{"compound": "Zr2In9", "space_group": "P-3m1", "system": "niobium substitutional on zirconium, 1 in 6", "method": "r2SCAN+SOC", "energy of substitution [eV]": 1.46}